Formula, Case, Method, Remark, ¹⁷O quadrupole coupling constant (C_Q) [MHz], Electric field gradient asymmetry parameter
amorphous InGaZnO4 (cooled at 3 K/ps), "O atom (bonded to 2 In and 1 Ga; 3.57 Å from the defect) at an O vacancy holding two H (charge +2; as one H on metal and a hydroxyl; the missing O was bonded to 2 In and 1 Ga; nearest metals Ga at 1.9 Å, In at 2.0 Å, In at 2.3 Å, Ga at 3.3 Å and Zn at 3.6 Å)", r2SCAN, such values missed their lab check; a learned potential made the glass, 3.98, 0.74